DFT results

AgCdVO4 [Pnma] by r2SCAN meta-GGA -> largest spin moment on one atom 0.000 μB